{"formula": "bare (0001)-oriented cobalt surface", "case": "surface Co atom (bonded to 9 Co, and to Cl and Mo of the adsorbate; 0.1 Å above the adsorbate-free surface's top heavy atom) beside the adsorbed product of the step MoCl4* → MoCl3* + Cl* (earlier: MoCl5 dissociates at its bond to Cl), surface concentration Γ = 1.19 nm⁻²", "xc": "r2SCAN ΔSCF on r2SCAN+rVV10 geometries", "remark": "its lab check passed, but had no case like this; its calibration, in a metal, may not carry over; the product may have lower forms; about the mean of a spin-split line", "Co 2p3/2 XPS peak position on a Fermi-referenced binding-energy scale calibrated with one measured line [eV]": 778.28}
{"formula": "Si-terminated bare CoSi2(111) surface (outermost trilayer Si-Co-Si)", "case": "surface Co atom (bonded to 7 Si, and to Hf of the adsorbate; 0.6 Å below the adsorbate-free surface's top heavy atom; one of 3 alike) beside intact adsorbed Hf(NEtMe)4, surface concentration Γ = 0.91 nm⁻²", "xc": "RPBE ΔSCF on r2SCAN+rVV10 geometries", "remark": "its lab check passed, but had no case like this; its calibration, in a metal, may not carry over", "Co 2p3/2 XPS peak position on a Fermi-referenced binding-energy scale calibrated with one measured line [eV]": 778.44}